First-principles data

Ga2Mg6Mn, (10-10) surface slab, slab thickness of about 14 Å, surface indexed in the ordered cell by r2SCAN meta-GGA (remark: not the ground state) -> vacuum work function 3.91 eV